We ran r²SCAN+U on α-Cu₃(AsO₄)₂ (space group P2₁/c) and found that its density is 5.38 g/cm³ and its energy above competing phases is 45 meV/atom. Experiment gives Cu3(AsO4)2 (P21/c) a density of 5.16 g/cm³ (monoclinic). We ran r²SCAN on La₂Y₂MnFe₃O₁₂ (space group P2₁/c) and found that its bulk modulus is 174 GPa. We ran r²SCAN on Ca2Fe6O11 (space group R-3m) and found that its magnetisation with spins free to turn is 0.00 T and its net moment per magnetic atom with spins free to turn is 0.00 μB. We ran r²SCAN on Zn₃MnVN₄ (space group P4̄3m) and found that its formation energy is -0.19 eV/atom. When the CuMg₄Mo₆N₁₂(0001) surface (space group P312) is calculated with PBEsol, the work function is 3.46 eV. When Sc10Ti13N27 (space group C2/m) is calculated with r²SCAN, the bulk modulus is 205 GPa. We ran r²SCAN+rVV10 on NaOH·H2O (space group C2/m) and found that its magnetic moment is 0.00 μB/atom. We ran r²SCAN on Ba5CuC2O2 (space group C2/m) and found that its density is 4.50 g/cm³, its energy above competing phases is 66 meV/atom, its cohesive energy is 4.59 eV/atom and its states at Fermi level is 0.19 per eV per atom.